Computed values

9R-barium germanate
functional: DFT-r2SCAN
magnetic moment: 0.00 μB/atom

Cs2Cd3Te4 [Ibam]
functional: DFT-PBE
magnetic moment: 0.00 μB/atom

Cs3RbNi2O6 [Pm]
functional: r2SCAN+U
magnetic moment: 0.00 μB/atom

LiAgAs2S4 [P1]
functional: DFT-r2SCAN
magnetic moment: 0.00 μB/atom

CsReF6 [R-3m]
functional: DFT-PBE
magnetic moment: 0.25 μB/atom

Rb2KAg2Cl5 [Immm]
functional: r2SCAN+rVV10
magnetic moment: 0.00 μB/atom

Mg2TaN3 [Cc]
functional: DFT-PBE
magnetic moment: 0.00 μB/atom

BaMg4Si2 [P42/mnm]
functional: DFT-PBE
magnetic moment: 0.00 μB/atom